First-principles data

crystal  symmetry  case  functional  remark  result
As vacancy near the interface of pseudomorphic In0.5Al0.5As on In0.5Ga0.5As(001)  -  9.5 Å from interface 2 on the In0.5Ga0.5As side, at a site with 2 Ga and 2 In nearest neighbours  HISS  one site in one model; a metastable level in HSE06; the same calculation in HSE06 missed its lab check  ε(+3/+2) − E_VBM, In0.5Ga0.5As 0.17 eV
non-crystalline SiCN hydrogenated to 21 at.% H (cell formula Si46N32C26H28)  -  reaction Si-H + HBr → Si-Br + H2 of one molecule with one Si-H bond, at one 1.49 Å bond picked for a low product, with the attacked Si bonded to 1 H, 2 N and 1 C, and the leaving H to 1 Si, before the molecule comes  r²SCAN+rVV10  the glass is a bond-switching model  net charge on the attacked Si by Bader partitioning 2.87 e; net Bader charge on the departing H -0.67 e
Ti-substituted α-Ga2O3 (R-3c) ([Ti] = 2.6×10²¹ cm⁻³, 6.25% of Ga sites)  -  periodic neutral doping, host r2SCAN lattice, site symmetry 1, without spin-orbit coupling  LAK on r²SCAN geometries  not checked against measurements; another form is close in energy, and other methods may prefer it  scattering potential of the dopant for conduction electrons (product of cell volume and r.m.s. matrix element, wave vector change 0.86 Å⁻¹, 1.91 eV from the band edge) 24 eV Å³
reaction Co(CH2CHCH2)* + H* → Co* + CH3CHCH2* on Co/Si-terminated CoSi2(110)  -  -  optB88-vdW//rev-vdW-DF2  the same calculation in rev-vdW-DF2 missed its lab check; the saddle is only one stage's, and another may be higher; DFT didn't follow the whole path  transition-state energy relative to the separately adsorbed reactants 0.66 eV
1.5% biaxially compressed SiO2/Si(001)  -  Si atom (bonded to 1 H at 1.60 Å and 3 Si at 2.32 to 2.33 Å; bonded to the added H; 8.7 Å into the Si from the other interface) at interstitial H (charge +1; 8.1 Å into the Si from the interface) in a stack  HSE06  one small model of the interface  net charge on Si from ground-state IAO population analysis 0.22 e
amorphous oxide of In and Ga in the atomic ratio 1:5  -  O atom (bonded to 3 Ga at 1.85 to 1.94 Å) (the lower in coupling of 2 such), pristine structure from quench run 5  HSE06 on r²SCAN geometries  such values missed their lab check; a learned potential made the glass  ¹⁷O NMR quadrupolar coupling parameter C_Q 5.03 MHz
diamond cubic Si  Fd-3m  Ga on Si's site next to Pt on Si's site, charge 0, spin 1/2, about Cs symmetry, nucleus: Pt with 3 Si at 2.33 to 2.35 Å and 1 Ga at 2.50 Å, part of the defect and with the most spin  HSE06  transition-metal guests' couplings missed their lab check; much of the isotropic part may be the PAW potential's error; the orbital term is left out, and may be large  ¹⁹⁵Pt hyperfine A-tensor eigenvalue closest to zero 211 MHz; middle-magnitude principal ¹⁹⁵Pt HFCC -605 MHz; ¹⁹⁵Pt hyperfine A-tensor eigenvalue of greatest magnitude -641 MHz; core-polarization contribution to the isotropic ¹⁹⁵Pt hyperfine coupling -107 MHz
gas-phase dissociative ionization e⁻ + TiCp(NMe2) → TiCp + NMe2⁺ (rearranged) + 2 e⁻  -  -  PBE0-D3(BJ)//ωB97X-D3(BJ)  not checked against measurements; a ground state's spin is unsure  reaction threshold energy from thermochemistry at 0 K 9.46 eV
Ge(111) surface covered with adsorbed chlorine  -  reaction BH3(g) + Cl* → BH2* + HCl(g) (exchange with a surface group; the two bonds swap partners) at a surface Ge atom, lateral cell area of 1.25 nm²  HSE06-D3(BJ)//r²SCAN+rVV10 with a ωB97M-V cluster correction  not checked against measurements  activation barrier from the adsorbed state 2.31 eV; energy of the transition state above the separated reactants 2.09 eV; Eb,rev referenced to the adsorbed products 1.80 eV; overall reaction barrier, maximum energy rise from any state to a subsequent state, including product desorption 2.31 eV
uncovered (10-10) surface of hexagonal wurtzite-type ZnO  -  ordered monolayer of the thiol C11H24S (R-SH → RS* + H*, R = undecyl, H* on a surface anion), 2-molecule cell, 3.98 molecules/nm²  rev-vdW-DF2  this kind of calculation missed its lab check; such changes were mostly too negative  WF shift vs. uncoated substrate (flat-band vacuum-level step) -0.80 eV
beta-Si3N4 (0001) (clean surface)  -  C atom (in C4F5; bonded to 2 F and 2 C) of reacted octafluorocyclobutane (split into C4F5 (on N and Si) and 3 × F (on Si)), surface coverage 0.67 nm⁻²  r²SCAN ΔSCF on r²SCAN+rVV10 geometries  not checked against measurements; the surface is metastable, as it has a lower form; other products may be lower; less sure, as electrons probably drifted into a level that the hole pulls down  core-level C 1s binding-energy shift (relative to C bonded to 2 F and 2 C in gaseous C4F8) -1.79 eV; final-state (screening) part of the C 1s shift (relative to C bonded to 2 F and 2 C in gaseous C4F8) -2.33 eV
the aqueous cleavage of the Ge-H bond of GeH3-H by OH⁻ with N(CH3)4⁺  -  3 further explicit waters, etchant at 1 mol/L, its parts already together, associative path  PBE0-D3(BJ)/SMD//B3LYP-D4  this method missed its lab check; rough, as its top isn't a saddle; ωB97M-V's barriers for Ge and SiGe are far above those from measured etch rates  Δ‡G at 25 °C (greatest increase from the reactants or any preceding local minimum) 114.2 kJ mol⁻¹; base-10 logarithm of the per-bond Eyring rate in s⁻¹ at 25 °C and a pre-associated etchant concentration of 1 mol L⁻¹ -7.2